Calculated properties

Within PBEsol (partly with r2SCAN force constants) + T-matrix and Boltzmann transport, an interstitial zinc atom (Zn_{i}) in β-trisilicon tetranitride in P6_3/m, no. 176 (defect charge +2, conc. 1E20 cm-3, w/o free-carrier scattering, directional avg.) (remark: the same calculation in r2SCAN missed its lab check on dopants that give free carriers; the defect's scattering is probably a little low; this method makes the pure crystal's conductivity far too high; rough, as an atom is too loosely held to be harmonic) is found to have an added thermal resistivity at 300 K of 3.4 m K/kW.